Calculated properties

crystal & symmetry & theory & bulk modulus [GPa] \\
\hline
Fe3Pd3Pt2 & Pmmm & EAM (force field) & 211 \\